Simulation summary

MS-B86bl run on manganese iron germanide (Mn₃Fe₂Ge₃) [#193], Os atom occupying a Fe lattice site (OsFe), 1 out of 8 finished: mean density of states in a window of roughly ±0.4 eV centred on EF = 0.505 states/eV per atom, spin polarization near the Fermi level = -33.54 %, net μ_spin per cell = 53.31 Bohr magnetons, maximum atom-resolved spin moment = 3.438 Bohr magnetons